DFT (r2SCAN) predicts that an O vacancy with added F near the interface of SiO₂ on relaxed Si₀.₅Ge₀.₅(001) (0.0 Å deep in a-SiO₂, measured from interface 1) (remark: one site in one model; its depth differs with its charge; the same calculation in HSE06 missed its lab check) has a Fermi level position above the Si₀.₅Ge₀.₅ VBM where the stable charge state changes between +1 and -1 of 0.28 eV.